First-principles data

[optB88-vdW] Nb6C3N (R3): density of states within about 0.2 eV of the Fermi level = 0.545 states/eV per atom
[WC] VPt (Cmmm): density of states within about 0.2 eV of the Fermi level = 0.980 states/eV per atom, mean Fermi velocity = 2.747 10⁵ m/s
[DFT-HSE06] WC-type tantalum(IV) carbide: density of states within about 0.2 eV of the Fermi level = 0.659 states/eV per atom, mean Fermi velocity = 4.432 10⁵ m/s
[DFT-HSE06] Ba2CuAuO4 (P4/mmm): density of states within about 0.2 eV of the Fermi level = 0.310 states/eV per atom, largest spin moment on one atom = 0.605 μB
[DFT-PBEsol] LaPd4Ag2 (I4/mmm): density of states within about 0.2 eV of the Fermi level = 0.407 states/eV per atom, shear modulus (Hill average) = 37.24 GPa, Young's modulus (Hill average) = 102.2 GPa, elastic constant C11 = 174.2 GPa, elastic constant C12 = 130.4 GPa, elastic constant C13 = 99.10 GPa
[optB88-vdW] Pb2C (I-4m2): density of states within about 0.2 eV of the Fermi level = 0.548 states/eV per atom
[DFT-PBEsol] LaCu2Al3 (P6/mmm): density of states within about 0.2 eV of the Fermi level = 0.310 states/eV per atom, shear modulus (Hill average) = 63.04 GPa, Young's modulus (Hill average) = 156.1 GPa, elastic constant C11 = 166.7 GPa, elastic constant C12 = 56.89 GPa, elastic constant C13 = 65.57 GPa
[DFT-r2SCAN] RuPdGaAl (F-43m): density of states within about 0.2 eV of the Fermi level = 0.361 states/eV per atom, mean Fermi velocity = 4.902 10⁵ m/s, Drude plasma energy (mean over directions) = 4.950 eV, resistivity times mean free path, ρλ (mean over directions) = 14.09 10⁻¹⁶ Ω m²
[r2SCAN+SOC] Y3Si2 (P4/mbm), on the lattice of Sc3Si2: density of states within about 0.2 eV of the Fermi level = 0.729 states/eV per atom
[DFT-HSE06] ordered SrNiSi2.5Ge0.5 (Amm2): density of states within about 0.2 eV of the Fermi level = 0.254 states/eV per atom
[DFT (LDA)] CuTiSn (P63mc): density of states within about 0.2 eV of the Fermi level = 0.583 states/eV per atom
[DFT-HSE06] YZrCu2Ga2 (P-6m2): density of states within about 0.2 eV of the Fermi level = 0.637 states/eV per atom, shear modulus (Hill average) = 60.41 GPa, Young's modulus (Hill average) = 150.1 GPa, elastic constant C11 = 203.7 GPa, elastic constant C12 = 52.10 GPa, elastic constant C13 = 62.37 GPa
[DFT-PBEsol] Ti3Mo2Zn (P4/mmm): density of states within about 0.2 eV of the Fermi level = 1.165 states/eV per atom, Drude plasma energy (mean over directions) = 5.291 eV, Drude plasma energy (in the basal plane) = 5.729 eV, Drude plasma energy (along c) = 4.282 eV, resistivity times mean free path, ρλ (mean over directions) = 7.292 10⁻¹⁶ Ω m², resistivity times mean free path, ρλ (in the basal plane) = 6.145 10⁻¹⁶ Ω m²
[DFT-HSE06] Zr2AgAl (P4/mmm): density of states within about 0.2 eV of the Fermi level = 0.639 states/eV per atom, mean Fermi velocity = 4.088 10⁵ m/s, shear modulus (Hill average) = 39.24 GPa, Young's modulus (Hill average) = 105.1 GPa, elastic constant C11 = 125.9 GPa, elastic constant C12 = 100.9 GPa
[DFT (LDA)] WNbSiN (Pmm2): density of states within about 0.2 eV of the Fermi level = 0.397 states/eV per atom, mean Fermi velocity = 4.601 10⁵ m/s
[DFT-r2SCAN] L1₁-ordered PtCu, +3% biaxial strain in the (11-20) plane: density of states within about 0.2 eV of the Fermi level = 0.411 states/eV per atom, mean Fermi velocity = 7.944 10⁵ m/s, energy relative to the unstrained cell = 27.44 meV/atom, mean in-plane stress, positive in tension = 10.28 GPa
[DFT-HSE06] TiRu4Zn2Ge (P4/mmm): density of states within about 0.2 eV of the Fermi level = 0.649 states/eV per atom
[mBEEF] Ta2Mo (P4/mmm): density of states within about 0.2 eV of the Fermi level = 0.876 states/eV per atom
[optB88-vdW] InGa2Si (Pmmm) (remark: doubtful: the k-mesh, or the interpolation on it, may be too coarse): density of states within about 0.2 eV of the Fermi level = 0.439 states/eV per atom, mean Fermi velocity = 9.102 10⁵ m/s
[r2SCAN-L] Pd5Al (C2/m): density of states within about 0.2 eV of the Fermi level = 0.800 states/eV per atom
[SG4] CuAl3 (P-3m1): density of states within about 0.2 eV of the Fermi level = 0.307 states/eV per atom, mean Fermi velocity = 10.81 10⁵ m/s, Drude plasma energy (mean over directions) = 9.151 eV, Drude plasma energy (in the basal plane) = 8.868 eV, Drude plasma energy (along c) = 9.693 eV, resistivity times mean free path, ρλ (mean over directions) = 7.405 10⁻¹⁶ Ω m²
[DFT-PBEsol] V4Mo (R-3m), at 16 GPa: density of states within about 0.2 eV of the Fermi level = 1.224 states/eV per atom
[PBEsol+SOC] cubic Laves phase YbCo2 (remark: 4f moments left out): density of states within about 0.2 eV of the Fermi level = 1.430 states/eV per atom, largest spin moment on one atom = 1.343 μB, largest orbital moment on one atom, in size = 0.107 μB
[DFT-PBEsol] ScAgGaSn (Pmmm): density of states within about 0.2 eV of the Fermi level = 0.370 states/eV per atom, mean Fermi velocity = 7.199 10⁵ m/s, shear modulus (Hill average) = 40.33 GPa, Young's modulus (Hill average) = 104.8 GPa, Drude plasma energy (mean over directions) = 5.576 eV, resistivity times mean free path, ρλ (mean over directions) = 13.02 10⁻¹⁶ Ω m²